First-principles data

[DFT-r2SCAN] Al2CaO4 in P21: powder SHG coefficient = 0.12 pm/V, maximum SHG coefficient d for parallel pump and harmonic polarizations = 0.21 pm/V, nonlinear optical Miller delta δM = 0.022 pm/V
[DFT-r2SCAN] Al2O4Sr in Ama2: powder SHG coefficient = 0.47 pm/V, maximum SHG coefficient d for parallel pump and harmonic polarizations = 0.58 pm/V, nonlinear optical Miller delta δM = 0.086 pm/V